Simulation summary

## Zn₂Fe₃CrO₈ [R3̄m, No. 166]
spin-polarised G₀W₀@HSE06 results
separation between the conduction band edge and the lowest unoccupied d level in G₀W₀ starting from HSE06: 0.00 eV